First-principles data

Formula; Space group; Case; Functional; Result
UBi2O6; P-3m1; (11-20) surface, 7.7 Å film; DFT-HSE06; electron affinity 2.99 eV
intermetallic BaCaZnBi2; Cmc2_1; Sn substitutional on Bi (8-fold site), 1 in 12; DFT-HSE06; ΔE_sub 1.01 eV